Calculated properties

1. ZnTe [F-43m], He migration by the interstitial mechanism, zinc-blende, charge 0: DFT (r2SCAN) Em (3D) 0.59 eV
2. corundum alumina [R-3c], Mo(i) diffusion, doubly positive, unpaired electrons: 2: DFT (r2SCAN) (remark: 1 of the search's elastic bands or relaxations gave no result, which could hide a lower path) ΔEm ([0 0 1] direction) 3.48 eV, Em (3D, upper bound) 4.14 eV